Computed values

Within r2SCAN, HfNi2Be2 in I4/mmm is found to have a mass density of 9.08 g/cc, a cohesive energy per atom of 5.04 eV per atom and a total DOS at the Fermi energy of 0.432 per eV per atom.
As measured, Zr(OH)4 (phase not stated) has a density of 3.25 g/cm³ (288 to 298 K). Zr(OH)4 in Cmmm was studied in r2SCAN+D4, where its mass density equals 3.74 g/cc and its formation energy ΔE_cp relative to the most competing phases equals 222 meV per atom.
Within r2SCAN, LaCo2AsN in Cmcm is found to have a mass density of 7.85 g/cc, a formation energy ΔE_cp relative to the most competing phases of 19 meV per atom, a cohesive energy per atom of 4.95 eV per atom and a total DOS at the Fermi energy of 0.53 per eV per atom.
ScRhIrSi2 in P4/nmm was studied in r2SCAN, where its mass density equals 8.49 g/cc, its formation energy ΔE_cp relative to the most competing phases equals 7 meV per atom, its cohesive energy per atom equals 6.26 eV per atom and its total DOS at the Fermi energy equals 0.39 per eV per atom.
NiTc2O8 in C2/c was studied in r2SCAN, where its mass density equals 4.05 g/cc, its formation energy ΔE_cp relative to the most competing phases equals 13 meV per atom and its cohesive energy per atom equals 5.07 eV per atom.
Within r2SCAN, Ir3PbBi2 in P6/mmm is found to have a mass density of 15.03 g/cc, a formation energy ΔE_cp relative to the most competing phases of 402 meV per atom, a cohesive energy per atom of 4.42 eV per atom and a total DOS at the Fermi energy of 0.64 per eV per atom.
CuGaBr4 in P-42c was studied in r2SCAN+rVV10, where its mass density equals 4.49 g/cc, its formation energy ΔE_cp relative to the most competing phases equals -27 meV per atom and its cohesive energy per atom equals 2.94 eV per atom.
Within r2SCAN, CaTi4O9 in P4/m is found to have a mass density of 4.07 g/cc, a formation energy ΔE_cp relative to the most competing phases of 218 meV per atom and a cohesive energy per atom of 6.47 eV per atom.